Computed values

compound, symmetry, method, remark, ω_max(Γ) [1/cm]
YInB2N4, R3m, PET-OMAD-S+D3(BJ) (machine-learned potential), without LO-TO splitting, 840
FeYAsS, P4/nmm, SevenNet-l3i5 (machine-learned potential), doubtful: it relaxed to a cell whose proportions differ from the given one's by over 8%; without LO-TO splitting, 296
Fe3Al, Fm-3m, DFT-r2SCAN, without LO-TO splitting, 355
CSi5N8, F-43m, DFT-PBEsol, without LO-TO splitting, 1049